First-principles data

crystal & space group & system & functional & result \\
\hline
Mg3InSc4Ni2 & Amm2 & - & HSE12s & atomic volume 20.0 Å3/atom \\
Ga$_2$AlN$_3$ & I$\bar{4}$m2 & -2.25% biaxial strain in the (110) plane & DFT (LDA) & atomic volume 10.9 Å3/atom \\
FePO & P2$_1$/c & - & DFT-r2SCAN & theoretical VBM–CBM gap 0.00 eV \\
LiTaIrAl & F$\bar{4}$3m & - & DFT-PBEsol & lowest Γ-point phonon frequency excluding acoustic modes (imaginary reported as negative) 172.5 1/cm; average high-frequency dielectric constant 20.84; direction-averaged lattice contribution to the thermal conductivity at 300 K 36.53 W/mK; isotopically pure lattice thermal conductivity κ$_{pure}$ at 300 K, averaged over x, y and z 36.81 W/mK; zero-frequency electronic refractive index (directional average) 4.566; linear birefringence (e-ray index minus o-ray index) 0.000 \\